Calculated properties

Calculations on the Ru(dmbd)(CO)$_3$/H$_2$O thermal ALD process for Ru on Ru(10-11) (doses: 10 Pa for 2 s then 100 Pa for 10 s, with 5 s purges, dmbd: 2,3-dimethylbutadiene) with a mean-field microkinetic model on optB88-vdW//rev-vdW-DF2 (worse than guessing on published processes) (remark: this model missed its lab check; the precursor already loosens a ligand as it lands; the model has no sink for the precursor's carbon, so any that stays limits growth; self-limited growth) yield a net number of Ru atoms deposited per unit area per cycle at 300 °C of 2.8 atoms/nm² and a net number of Ru atoms deposited per unit area per cycle at 400 °C of 4.8 atoms/nm².